DFT results

Calculations on Pb2CdSn3S6 in C2/m with WC yield a V/N of 24 Å³/atom. With r2SCAN meta-GGA, we obtain for Cs2PbHgCl6 in I4/mmm a V/N of 33 Å³/atom.